The In_Ge defect (site 4 of 5) in SnGe₉ (Cm) (substitution level 1/27) was studied in PBEsol, where its density of states within about 0.4 eV of the Fermi level equals 0.140 states/eV per atom. Sr₂AuAsO₆ (C2/m) was studied in LAK (remark: doubtful: it includes the strain energy of another functional's geometry), where its formation energy equals -1.95 eV/atom. Within r2SCAN, B substituting for Ge (next to 4 Sn) in Sn5Ge7 (P3) (1 in 21) is found to have a density of states within about 0.4 eV of the Fermi level of 0.125 states/eV per atom. A sheet of V2MoTe6 (C2/m) (1 layer) was studied in r2SCAN+D3(BJ), where its mean distance to the nearest neighbour equals 2.626 Å, its height between the outermost atoms equals 3.862 Å, its lattice constant a equals 3.534 Å and its lattice constant b equals 18.39 Å. BaNi₂Si (R3̄m) was studied in LDA (remark: doubtful: it includes the strain energy of another functional's geometry), where its formation energy equals -0.47 eV/atom. Within EAM (force field), PtPd₆Ag₂(100) surface (C2/m) (film thickness 16.6 Å) is found to have a surface energy of 1.56 J/m2. The Va_Cr× defect in K₂SrCr₂O₈ (R3̄m) (supercell of 26 atoms) was studied in DSH (remark: doubtful: the cell's symmetry or starting geometry may have kept it from a lower structure), where its calculated widest gap near the Fermi level equals 4.452 eV, its calculated gap between filled and empty levels equals 4.452 eV, its net spin moment of the cell equals 6 μB and its largest spin moment on one atom equals 1.659 μB. Within r2SCAN+D3(BJ)-ATM, the Zr_Ta defect in Ca₂Ta₂O₇ (C2/m) (substitution level 1/6) is found to have a net spin moment of the cell of 1 μB and a largest spin moment on one atom of 0.400 μB. Within HSE12, LiNbO3-type LiReO₃(112̄0) surface (film thickness 5.1 Å) (remark: doubtful: it includes the strain energy of another functional's geometry) is found to have a surface energy of 0.98 J/m2. A freestanding sheet of Pb₅S₂I₆ (C2/m) (3L) was studied in r2SCAN+rVV10, where its cleavage energy equals 0.40 J/m2. The Y_La defect in La₂FeIn₈ (P4/mmm) (substitution level 1/8) was studied in HISS (remark: not the ground state), where its density of states within about 0.4 eV of the Fermi level equals 0.357 states/eV per atom, its spin polarisation near the Fermi level equals -6.79 %, its net spin moment of the cell equals 11.25 μB and its largest spin moment on one atom equals 3.230 μB. SrGe₂(112̄0) surface (R3̄m) (film thickness 4.1 Å) was studied in PET-OMAD-S (machine-learned potential), where its surface energy equals 0.64 J/m2. CaVGe₃ (P6₃/mmc) was studied in r2SCAN+D3(BJ)-ATM, where its formation energy equals -0.43 eV/atom. CsAuTeSe₂(001) surface (C2/c) (film thickness 14.5 Å) was studied in LDA, where its ionization potential equals 4.92 eV. Within HSE06, BaNiSn (P2₁3) (remark: doubtful: it includes the strain energy of another functional's geometry) is found to have a formation energy of -0.49 eV/atom. Within MEAM (force field), L12 Fe₃Pt(311) surface (film thickness 5.5 Å) is found to have a surface energy of 2.72 J/m2.